Calculated properties

With PBEsol on HSE06 geometries, we obtain for antisite Ga on the Zn sublattice neighboring a Li-for-Zn substitution (Ga_Zn–Li_Zn) in ZnGaInO4 (P2/m, no. 10) (S = 1/2 center in charge state +1, symmetry close to C1, host with ordered rows of Ga and Zn) an integrated spin density summed over all Ga sites of -0.01 electrons, an integrated spin density summed over all In sites of 0.00 electrons, an integrated spin density summed over all Li sites of 0.00 electrons, an integrated spin density summed over all O sites of 0.97 electrons and an integrated spin density summed over all Zn sites of 0.05 electrons. With r2SCAN on HSE06 geometries, we obtain for a Si-for-Ga substitution neighboring a Ga monovacancy (Si_Ga–V_Ga) in zinc-blende GaP (F-43m, no. 216) (+1 charge state, S = 3/2, symmetry close to Cs) (remark: the ground state is unsure) an integrated spin density summed over all Ga sites of 0.20 electrons, an integrated spin density summed over all P sites of 2.79 electrons and an integrated spin density summed over all Si sites of 0.02 electrons. Calculations on a Ga-for-Mg substitution neighboring a Li-for-Mg substitution (Ga_Mg–Li_Mg) in MgO (Fm-3m, no. 225) (+1 charge state, S = 1/2, symmetry close to Cs) with HSE (remark: HSE06, which gave the structure, may spread the hole too far) yield an integrated spin density summed over all Ga sites of 0.00 electrons, an integrated spin density summed over all Li sites of 0.00 electrons, an integrated spin density summed over all Mg sites of -0.03 electrons and an integrated spin density summed over all O sites of 1.03 electrons. Calculations on a N-for-O substitution neighboring a S-for-O substitution (N_O–S_O) in β-Ga2O3 (q = 0, S = 1/2, 3-fold and 3-fold coordinated O sites with mean Ga–O distances of 1.91 and 1.87 Å, approximate C1 symmetry) with DD-PBE0 on HSE06 geometries (remark: this charge is never the stable one) yield an integrated spin density summed over all Ga sites of -0.01 electrons, an integrated spin density summed over all N sites of 0.87 electrons, an integrated spin density summed over all O sites of 0.12 electrons and an integrated spin density summed over all S sites of 0.02 electrons.